Computed values

| formula | space group | method | result |
|---|---|---|---|
| C₄NbV₄ | #87 | DFT (PBEsol) | lowest q = 0 optical phonon frequency ν_opt (minus sign if imaginary) 151.7 cm-1 |
| As₂SZr₂ | #139 | rSCAN | electronic density of states near the Fermi level (within about 0.2 eV) 0.174 states/eV per atom |